{"compound": "R-3m TlBiS2(0001) on Pnma BaCu2S2(101)", "method": "r2SCAN+rVV10", "work of separation [J m-2]": 0.663, "shortest nearest-neighbor distance across the interface [Å]": 2.90, "interfacial dipole energy [eV]": -1.18}
{"compound": "P42/nmc ZrO2(101) on P2/c LuTaO4(11-1)", "method": "r2SCAN+rVV10", "work of separation [J m-2]": 2.47, "shortest nearest-neighbor distance across the interface [Å]": 1.97, "interfacial dipole energy [eV]": 0.183}
{"compound": "cubic YSe(100) with a cubic Cu(100) overlayer", "method": "r2SCAN+rVV10", "work of separation [J m-2]": 1.64, "shortest nearest-neighbor distance across the interface [Å]": 2.61, "work function difference (film minus the substrate) [eV]": 1.90}
{"compound": "Pm-3m SrTl(110) on Pnma NiSi(001)", "method": "r2SCAN+rVV10", "work of separation [J m-2]": 1.91, "shortest nearest-neighbor distance across the interface [Å]": 2.64, "work function difference (film minus the substrate) [eV]": -1.49}
{"compound": "hexagonal NaO(0001) with a hexagonal Mg(0001) overlayer, fit 2", "method": "r2SCAN+rVV10", "remark": "this method failed a lab check: work of separation", "work of separation [J m-2]": 3.03}
{"compound": "cubic Cu(110) with a cubic Fe(110) overlayer", "method": "r2SCAN+rVV10", "work of separation [J m-2]": 3.62, "shortest nearest-neighbor distance across the interface [Å]": 2.34, "work function difference (film minus the substrate) [eV]": 0.294}
{"compound": "cubic K₂S(110) with a cubic Cu₃VS₄(110) overlayer", "method": "r2SCAN+rVV10", "work of separation [J m-2]": 1.36, "shortest nearest-neighbor distance across the interface [Å]": 2.17, "interfacial dipole energy [eV]": 1.11}
{"compound": "I-42d MgSiAs2(001) on R3m GeTe(11-20)", "method": "r2SCAN+rVV10", "work of separation [J m-2]": 0.848, "shortest nearest-neighbor distance across the interface [Å]": 2.41, "interfacial dipole energy [eV]": 0.226}
{"compound": "trigonal Si₃N₄(10-10) with a monoclinic PbTi₃O₇(100) overlayer", "method": "r2SCAN+rVV10", "work of separation [J m-2]": 2.23, "shortest nearest-neighbor distance across the interface [Å]": 1.64, "interfacial dipole energy [eV]": -1.29}
{"compound": "monoclinic TaSe₃(001) with a cubic Al(110) overlayer", "method": "r2SCAN+rVV10", "work of separation [J m-2]": 1.01, "shortest nearest-neighbor distance across the interface [Å]": 2.41, "work function difference (film minus the substrate) [eV]": -1.28}
{"compound": "P63mc MgTe(11-20) on Cmc21 Bi2GeO5(100)", "method": "r2SCAN+rVV10", "work of separation [J m-2]": 1.20, "shortest nearest-neighbor distance across the interface [Å]": 2.01, "interfacial dipole energy [eV]": 1.71}
{"compound": "orthorhombic LaScO₃(100) with a cubic Pd(100) overlayer", "method": "r2SCAN+rVV10", "remark": "this method failed a lab check: work of separation", "work of separation [J m-2]": 1.59}
{"compound": "P-4m2 AlInAs2(100) [zincblende (110)] on I-42d CuGaS2(110)", "method": "r2SCAN+rVV10", "work of separation [J m-2]": 0.704, "shortest nearest-neighbor distance across the interface [Å]": 2.23, "interfacial dipole energy [eV]": -0.915}
{"compound": "cubic LiBr(100) with a hexagonal V₂AlC(0001) overlayer", "method": "r2SCAN+rVV10", "remark": "this method failed a lab check: work of separation", "work of separation [J m-2]": 0.761}
{"compound": "Fm-3m Ir2P(111) on P63/mmc Mo2GaC(0001)", "method": "r2SCAN+rVV10", "work of separation [J m-2]": 4.47, "shortest nearest-neighbor distance across the interface [Å]": 2.45, "work function difference (film minus the substrate) [eV]": 0.424}
{"compound": "hexagonal PtSn(10-10) with a cubic BaMoO₃(100) overlayer, fit 2", "method": "r2SCAN+rVV10", "work of separation [J m-2]": 1.31, "shortest nearest-neighbor distance across the interface [Å]": 2.21, "work function difference (film minus the substrate) [eV]": -1.14}
{"compound": "P63mc CdBr2(0001) [4H polytype] on Fm-3m CaF2(111)", "method": "r2SCAN+rVV10", "work of separation [J m-2]": 0.262, "shortest nearest-neighbor distance across the interface [Å]": 3.40, "interfacial dipole energy [eV]": -0.296}
{"compound": "Cmce P(010) on I4/mmm Ba2ZnN2(110)", "method": "r2SCAN+rVV10", "work of separation [J m-2]": 0.589, "shortest nearest-neighbor distance across the interface [Å]": 3.24, "interfacial dipole energy [eV]": 1.71}
{"compound": "trigonal Hf₂N₂S(0001) with a cubic SrO(100) overlayer, fit 2", "method": "r2SCAN+rVV10", "work of separation [J m-2]": 1.04, "shortest nearest-neighbor distance across the interface [Å]": 1.99, "interfacial dipole energy [eV]": -3.43}
{"compound": "rhombohedral CaPtF₆(01-12) with a hexagonal YCu₅(10-10) overlayer", "method": "r2SCAN+rVV10", "remark": "this method failed a lab check: work of separation", "work of separation [J m-2]": 4.94}
{"compound": "P63/mmc Ti3Al(10-10) on P42/mnm IrO2(101)", "method": "r2SCAN+rVV10", "work of separation [J m-2]": 5.91, "shortest nearest-neighbor distance across the interface [Å]": 1.98, "work function difference (film minus the substrate) [eV]": -1.37}
{"compound": "Fm-3m Cu(111) on P63/mmc CaIn2P2(0001)", "method": "r2SCAN+rVV10", "remark": "this method failed a lab check: work of separation", "work of separation [J m-2]": 2.36}
{"compound": "Im-3m Li(100) on I4/mcm Mo5Ge3(100)", "method": "r2SCAN+rVV10", "work of separation [J m-2]": 2.01, "shortest nearest-neighbor distance across the interface [Å]": 2.44, "work function difference (film minus the substrate) [eV]": -1.07}
{"compound": "F-43m GaP(110) on Pbca HfO2(010)", "method": "r2SCAN+rVV10", "work of separation [J m-2]": 1.52, "shortest nearest-neighbor distance across the interface [Å]": 1.92, "interfacial dipole energy [eV]": 0.495}
{"compound": "cubic CoSi₂(110) with a cubic Al(110) overlayer, fit 4", "method": "r2SCAN+rVV10", "work of separation [J m-2]": 2.34, "shortest nearest-neighbor distance across the interface [Å]": 2.30, "work function difference (film minus the substrate) [eV]": -0.918}
{"compound": "tetragonal MgF₂(100) with a tetragonal AgAlTe₂(101) overlayer, fit 3", "method": "r2SCAN+rVV10", "work of separation [J m-2]": 0.400, "shortest nearest-neighbor distance across the interface [Å]": 1.74, "interfacial dipole energy [eV]": 0.189}
{"compound": "rhombohedral GaGeTe(0001) with a tetragonal Mo₂N(001) overlayer", "method": "r2SCAN+rVV10", "remark": "this method failed a lab check: work of separation", "work of separation [J m-2]": 0.880}
{"compound": "cubic NdS(100) with a cubic Au(100) overlayer", "method": "r2SCAN+rVV10", "work of separation [J m-2]": 2.04, "shortest nearest-neighbor distance across the interface [Å]": 3.18, "work function difference (film minus the substrate) [eV]": 2.69}
{"compound": "monoclinic La₂Si₂O₇(001) with a trigonal Nd₂O₂Se(0001) overlayer", "method": "r2SCAN+rVV10", "work of separation [J m-2]": 0.956, "shortest nearest-neighbor distance across the interface [Å]": 2.28, "interfacial dipole energy [eV]": -0.502}
{"compound": "F-43m InP(110) on P63/m Ba4Ta2O9(10-10)", "method": "r2SCAN+rVV10", "work of separation [J m-2]": 0.713, "shortest nearest-neighbor distance across the interface [Å]": 2.14, "interfacial dipole energy [eV]": 2.04}
{"compound": "hexagonal Ti₂AlN(0001) with a rhombohedral Ti₅Al₂C₃(0001) overlayer, fit 2", "method": "r2SCAN+rVV10", "work of separation [J m-2]": 4.60, "shortest nearest-neighbor distance across the interface [Å]": 2.69, "work function difference (film minus the substrate) [eV]": -0.0106}
{"compound": "cubic YIr₂(111) with a cubic Pd(111) overlayer", "method": "r2SCAN+rVV10", "work of separation [J m-2]": 4.29, "shortest nearest-neighbor distance across the interface [Å]": 2.52, "work function difference (film minus the substrate) [eV]": 1.55}